Calculated properties

We ran transition-state theory on rev-vdW-DF2//r²SCAN+rVV10 (no better than guessing on published processes) on the initial uptake of bis(ethylcyclopentadienyl)ruthenium after the inhibitor aniline (100 Pa; a full layer wherever it stays) on pristine Ru(0001) vs. AlN(0001) (top Al layer capped with 75% NH2 and 25% NH3) (10 Pa precursor partial pressure) (remark: this method missed its lab check on sticking probabilities; first steps on ideal surfaces, not a film's selectivity; this approach missed its lab check on selectivity; uptake on AlN may be too low; uptake on Ru(0001) may be too high) and found that its orders of magnitude by which uptake on Ru(0001) is faster than on AlN at 150 °C is 37.0, its orders of magnitude by which uptake on Ru(0001) is faster than on AlN at 250 °C is 30.8 and its orders of magnitude by which uptake on Ru(0001) is faster than on AlN at 350 °C is 26.4.